First-principles data

Q: What does DFT (r2SCAN) give for the point defect V_Pd⁰ (14-fold site) in intermetallic Pd₃Au₂In₂ (space group R-3m, no. 166) (28-atom cell)?
A: The mean outward displacement of first-shell atoms from the defect site is -0.023 angstrom and the displacement d_max of the most displaced host atom is 0.125 angstrom.

Q: What does DFT (r2SCAN) give for the point defect V_Zn⁰ in Zn₂Cr₃AlSe₈ (zinc chromium aluminum selenide) (space group R-3m, no. 166) (28-atom cell)?
A: The mean outward displacement of first-shell atoms from the defect site is -0.029 angstrom and the displacement d_max of the most displaced host atom is 0.117 angstrom.

Q: What does DFT (r2SCAN) give for the point defect Mn_Zn⁰ in Mn₂ZnC (manganese zinc carbide) (space group P6₃/mmc, no. 194) (32-atom cell)?
A: The mean outward displacement of first-shell atoms from the defect site is 0.014 angstrom and the displacement d_max of the most displaced host atom is 0.054 angstrom.

Task: estimate the hybrid DFT (HSE06) result for the point defect V_O⁰ (site 2 of 2) in Sc₂PbZrO₆ (scandium lead zirconium oxide) (space group R3, no. 146) (30-atom cell).
Answer: mean outward displacement of first-shell atoms from the defect site 0.075 angstrom and displacement d_max of the most displaced host atom 0.440 angstrom